First-principles data

HSE06 hybrid DFT gives NbO (space group Pm-3m) (+1% uniaxial strain along [111]) a lowest zone-centre optic mode frequency (negative when imaginary) of 135.1 1/cm. r2SCAN meta-GGA gives TiSi3C4 (space group P3m1) (at 2.5 GPa) a lowest zone-centre optic mode frequency (negative when imaginary) of 117.5 1/cm, an average lattice thermal conductivity at 300 K of 142.1 W/mK, a κ_ph(300 K) perpendicular to the c axis of 184.5 W/mK, a c-axis phonon thermal conductivity κ_ph at T = 300 K of 57.36 W/mK and an average lattice thermal conductivity of the isotopically pure crystal at 300 K of 161.7 W/mK. r2SCAN meta-GGA gives L12 TiPd3 (-1% (001) biaxial strain) a lowest zone-centre optic mode frequency (negative when imaginary) of 133.8 1/cm. rVV10 gives ZrS2 (space group R-3m) a lowest zone-centre optic mode frequency (negative when imaginary) of 137.9 1/cm. HSE06 hybrid DFT predicts that LaTaAsO (space group P4/nmm) (fixed LaTaPO cell) has a lowest zone-centre optic mode frequency (negative when imaginary) of -39.45 1/cm. DFT (PBEsol) gives full-Heusler FeCo2Ge a lowest zone-centre optic mode frequency (negative when imaginary) of 211.0 1/cm. DFT (PBEsol) gives NaCaSb (space group F-43m) a lowest zone-centre optic mode frequency (negative when imaginary) of 154.4 1/cm, an average lattice thermal conductivity at 300 K of 4.955 W/mK and an average lattice thermal conductivity of the isotopically pure crystal at 300 K of 4.989 W/mK. DFT (PBEsol) predicts that GeSi9C2 (space group Pmm2) (+1.6% uniaxial strain along [100]) has a lowest zone-centre optic mode frequency (negative when imaginary) of 78.49 1/cm. PET-MAD-S 1.6 (machine-learned potential) gives Cu2GeTe3 (space group Imm2) (-2% (010) biaxial strain) a lowest zone-centre optic mode frequency (negative when imaginary) of 50.93 1/cm. SevenNet-l3i5 (machine-learned potential) predicts that BaSrAgZn (space group R3m) has a lowest zone-centre optic mode frequency (negative when imaginary) of 47.46 1/cm. r2SCAN meta-GGA gives BeHg3SeTe3 (space group R3m) a lowest zone-centre optic mode frequency (negative when imaginary) of 15.73 1/cm. PET-OMat-S (machine-learned potential) gives CaZrPt2Sn (space group I-4m2) a lowest zone-centre optic mode frequency (negative when imaginary) of 74.80 1/cm. r2SCAN meta-GGA predicts that RbGaPH (space group P63mc) has a lowest zone-centre optic mode frequency (negative when imaginary) of 59.51 1/cm, a relative permittivity ε_r (electronic contribution, averaged over directions) of 5.800, an isotropically averaged refractive index n(λ → ∞) of 2.408 and a birefringence (n_e − n_o) of -0.488. HSE06 hybrid DFT predicts that InGaPAs (space group R3m) (-1.5% (0001) biaxial strain) has a lowest zone-centre optic mode frequency (negative when imaginary) of 44.58 1/cm. DFT (PBEsol) predicts that AgInCl4 (space group I-4) (pressurized to 3 GPa) has a lowest zone-centre optic mode frequency (negative when imaginary) of 34.78 1/cm. PET-OMat-S (machine-learned potential) gives MgCdGe2As4 (space group I-4) (+1% uniaxial strain along [100]) a lowest zone-centre optic mode frequency (negative when imaginary) of 50.73 1/cm.